Computed values

- Cu2 Mg1 Sr1 Zn2 [P-3m1, #164]: HSE06 electronic DOS in a window of about ±0.2 eV centered on the Fermi energy 0.356 states/eV per atom
- Mg4Pd2Ag3 [P-3m1]: AM05 electronic DOS in a window of about ±0.2 eV centered on the Fermi energy 0.343 states/eV per atom
- Ca1 S1 Se1 Y1 [R3m, #160]: PBEsol electronic DOS in a window of about ±0.2 eV centered on the Fermi energy 0.343 states/eV per atom, average v_F 6.379 10⁵ m/s, Hill-averaged shear modulus G_H 46.97 GPa, Young's modulus (Voigt–Reuss–Hill average) 116.2 GPa, elastic constant C11 134.1 GPa, elastic constant C12 35.67 GPa
- Al1 Ca1 Ir2 Zr1 [I-4m2, #119], (100) slab, film thickness 4.2 Å: HSE06 (remark: doubtful) electronic DOS in a window of about ±0.2 eV centered on the Fermi energy 0.536 states/eV per atom
- HfZrGe2 [Pmc21], (010) surface, 10.7 Å film: HSE06 electronic DOS in a window of about ±0.2 eV centered on the Fermi energy 0.510 states/eV per atom
- As1 Ga2 In1 N2 [P3m1, #156]: r2SCAN electronic DOS in a window of about ±0.2 eV centered on the Fermi energy 0.076 states/eV per atom
- Br2 Cl4 Rb2 Ru1 [I4/mmm, #139]: PBEsol electronic DOS in a window of about ±0.2 eV centered on the Fermi energy 0.632 states/eV per atom, degree of spin polarisation around E_F -99.82 %, Hill-averaged shear modulus G_H 6.94 GPa, Young's modulus (Voigt–Reuss–Hill average) 17.88 GPa, elastic constant C11 24.80 GPa, elastic constant C12 7.14 GPa
- body-centered cubic Na, (111) slab, film thickness 19.3 Å: r2SCAN (remark: doubtful) electronic DOS in a window of about ±0.2 eV centered on the Fermi energy 0.555 states/eV per atom
- Cu1 Rh5 Y6 [Cmmm, #65], (010) slab, film thickness 14.3 Å: N12 electronic DOS in a window of about ±0.2 eV centered on the Fermi energy 0.641 states/eV per atom
- Ag1 Br1 Cl1 [Cm, #8], 2D slab, 1-layer: mBEEF electronic DOS in a window of about ±0.2 eV centered on the Fermi energy 1.038 states/eV per atom
- Hf2 Zr7 [P-62m, #189]: SCAN+rVV10 electronic DOS in a window of about ±0.2 eV centered on the Fermi energy 1.063 states/eV per atom
- In2 Mg6 Zn1 [P-62m, #189], (10-10) slab, film thickness 7.0 Å: r2SCAN+rVV10 electronic DOS in a window of about ±0.2 eV centered on the Fermi energy 0.416 states/eV per atom
- Ga2 Pd1 Sr1 Zn1 [I-4m2, #119], (100) slab, film thickness 4.4 Å: HISS electronic DOS in a window of about ±0.2 eV centered on the Fermi energy 0.465 states/eV per atom
- ordered InAs0.4Sb0.6 [R-3m, #166], (11-20) slab, film thickness 8.2 Å: HSE06 (remark: doubtful) electronic DOS in a window of about ±0.2 eV centered on the Fermi energy 0.321 states/eV per atom
- Ag5 Cu4 [P31m, #157]: HSE06 electronic DOS in a window of about ±0.2 eV centered on the Fermi energy 0.201 states/eV per atom
- Ca1 Cu4 Zn4 [I4/m, #87], (101) slab, film thickness 7.6 Å: HSE03 (remark: doubtful) electronic DOS in a window of about ±0.2 eV centered on the Fermi energy 0.367 states/eV per atom
- Ca1 Cu1 Sn1 [P4/nmm, #129], (100) slab, film thickness 11.1 Å: HSE06 electronic DOS in a window of about ±0.2 eV centered on the Fermi energy 0.250 states/eV per atom
- Ir1 Pt2, (10-10) slab, thickness ≈ 12 Å, indexed as {211} in the underlying cubic cell: PBEsol electronic DOS in a window of about ±0.2 eV centered on the Fermi energy 1.540 states/eV per atom
- Nb5GaSn2 [C2/c], (100) surface, 10.6 Å film: rev-vdW-DF2 electronic DOS in a window of about ±0.2 eV centered on the Fermi energy 0.863 states/eV per atom
- Ga4 La9 [I4/m, #87], (110) slab, film thickness 8.6 Å: HSE06 electronic DOS in a window of about ±0.2 eV centered on the Fermi energy 0.688 states/eV per atom
- Cu4 Y3 Zn2 [C2/m, #12], (010) slab, film thickness 8.5 Å: PBEsol electronic DOS in a window of about ±0.2 eV centered on the Fermi energy 0.715 states/eV per atom
- Y5P4S, (100) film, about 9 Å thick ({310} on the underlying cubic axes): PBEsol electronic DOS in a window of about ±0.2 eV centered on the Fermi energy 0.241 states/eV per atom
- Ra2LuMoO6 [Fm-3m], (110) surface, 5.9 Å film: r2SCAN+D3(BJ) electronic DOS in a window of about ±0.2 eV centered on the Fermi energy 0.535 states/eV per atom
- As1 C2 Sn1 Ta4 [P-6m2, #187], (11-20) slab, film thickness 8.1 Å: rev-vdW-DF2 (remark: doubtful) electronic DOS in a window of about ±0.2 eV centered on the Fermi energy 0.539 states/eV per atom
- O2 Sb3 Sr6, (101) slab, approximately 15 Å thick, indexed in the ordered unit cell, with C on the outermost O sites: HSEsol electronic DOS in a window of about ±0.2 eV centered on the Fermi energy 0.616 states/eV per atom
- Cr2 W1, (001) slab, ~13 Å thick: PBEsol electronic DOS in a window of about ±0.2 eV centered on the Fermi energy 0.814 states/eV per atom, degree of spin polarisation around E_F 9.07 %, largest on-site spin moment 1.920 μB
- Pd3 W1 [Pmmn, #59], (100) slab, film thickness 6.8 Å: r2SCAN+SOC electronic DOS in a window of about ±0.2 eV centered on the Fermi energy 0.818 states/eV per atom
- In1 La2 [Pnma, #62], (010) slab, film thickness 5.5 Å: HSE06 electronic DOS in a window of about ±0.2 eV centered on the Fermi energy 1.203 states/eV per atom
- Ni1 Pt1 [I41/amd, #141], (001) slab, film thickness 7.6 Å: PBEsol electronic DOS in a window of about ±0.2 eV centered on the Fermi energy 1.700 states/eV per atom, degree of spin polarisation around E_F -42.22 %, largest on-site spin moment 0.772 μB, MAE per atom (> 0 for easy axis) -1.618 meV atom⁻¹, magnetocrystalline anisotropy constant times film thickness, K·t (positive for an easy axis) -15.25 mJ/m², orbital magnetic moment μ_L of the most magnetic species 0.023 μB
- Ga3 La1 [C2/m, #12], (100) slab, film thickness 10.9 Å: r2SCAN electronic DOS in a window of about ±0.2 eV centered on the Fermi energy 0.337 states/eV per atom
- Mg2 Rh2 Sr1 [P4/mbm, #127]: HISS electronic DOS in a window of about ±0.2 eV centered on the Fermi energy 0.208 states/eV per atom
- Ge2 Ir1 La1 Si1 [I4mm, #107], (100) slab, film thickness 6.6 Å: HSE06 (remark: doubtful) electronic DOS in a window of about ±0.2 eV centered on the Fermi energy 0.283 states/eV per atom